DFT results

We ran DFT-r2SCAN on a neutral O vacancy in CdTiTeO6 [P312] (27-atom cell) and found that its mean outward shift of the defect site's first shell of neighbours is 0.071 Å and its largest shift of a host atom is 0.409 Å.

When a neutral platinum-site vacancy in Fe$_{3}$Pt [Pm-3n] (supercell of 32 atoms) is calculated with DFT-r2SCAN, the mean outward shift of the defect site's first shell of neighbours is -0.043 Å and the largest shift of a host atom is 0.045 Å.

When a neutral C monovacancy in CN2Nb2W [P-6m2, hexagonal] (calculated in a cell of 24 atoms) is calculated with DFT-r2SCAN, the mean outward shift of the defect site's first shell of neighbours is 0.025 Å and the largest shift of a host atom is 0.027 Å.

We ran DFT-r2SCAN on a neutral silicon-site vacancy (site 1 of 2) in Fe$_{2}$AlSi [Pm-3m] (supercell of 32 atoms) and found that its mean outward shift of the defect site's first shell of neighbours is -0.085 Å and its largest shift of a host atom is 0.085 Å.